1. Ra2Sn(111) in #225, 9.8-Å-thick slab: HSE06 calculated energy band gap 0.2 eV